## Ca3PtCu3 (space group C2/m)
r2SCAN results
first-neighbor distance r(Cu–Cu): 2.41 Å
shortest Pt–Cu distance: 2.50 Å
shortest Ca–Cu distance: 2.91 Å

## cubic Mn3B7O13I boracite
r²SCAN+U results
shortest B–O distance: 1.44 Å
shortest Mn–O distance: 2.13 Å
shortest Mn–I distance: 3.08 Å